Computed values

According to optB86b-vdW, W5B21 [P6_3/m] has a polycrystalline shear modulus G of 241 GPa, an isotropic modulus of elasticity E of 563 GPa and an isotropic Poisson ratio ν of 0.170.